Calculated properties

Compound, Space group, Case, Functional, Remark, Result
ZnSiO3, Ibam, "Se substituting for O (site 1 of 3), 1 in 24", r²SCAN0, -, calculated widest DOS gap near the Fermi level E_F 5.617 eV; calculated energy gap between occupied and unoccupied states 5.617 eV
TlCu2BiCl6, R-3, "Sb atom occupying a Bi lattice site, 1-in-4 replacement", SCAN0, -, calculated widest DOS gap near the Fermi level E_F 4.018 eV; calculated energy gap between occupied and unoccupied states 4.018 eV
Hg4SSeTe2, I-42m, "neutral Te monovacancy, 32-atom simulation cell, with respect to the elemental phases", mBEEF, doubtful: it includes the strain energy of another functional's geometry, E_f 2.81 eV
Ta3W4Mo, P4/mmm, -, r²SCAN, -, formation energy per atom -0.10 eV per atom